DFT results

r2SCAN+rVV10 predicts that a surface Al atom (bonded to 6 Ni and 2 Al, and to O of the adsorbate; 0.2 Å above the adsorbate-free surface's top heavy atom) beside intact adsorbed AlMe2(OiPr) on pristine NiAl(110) (coverage 1.08 per nm²) has a shortest Al–Ni bond length of 2.50 Å, a largest bond length d(Al–Ni) of 2.70 Å, a smallest bonded Al–Al distance of 2.88 Å, a largest bonded Al–Al distance of 2.89 Å and an Al–O bond length to the adsorbate of 1.84 Å.
rev-vdW-DF2 predicts that the elementary step BH3* → BH2* + H* on Cl-covered Mo(110) with 5.3 preadsorbed Cl atoms per nm² (1.12 nm² cell) (remark: this method missed its lab check on clean surfaces' barriers) has a barrier height from the adsorbed reactant to the transition state of 0.27 eV and a ΔΔE_TS (covered − clean, each vs. gas phase) of 0.47 eV.